Calculated properties

Task: estimate the r2SCAN+rVV10 result for P-1 HfZrO4(101) [baddeleyite (-101)] on P63/mmc BN(0001).
Answer: ideal work of separation (W_sep) 0.44 J/m², shortest interfacial contact distance 1.54 Å and interface dipole -0.17 eV